Simulation summary

Sc$_{4}$ZnMgO$_{8}$ (F$\bar{4}$3m, No. 216) was studied in rigid-ion Morse (force field), where its bulk modulus B$_{0}$ equals 163 GPa.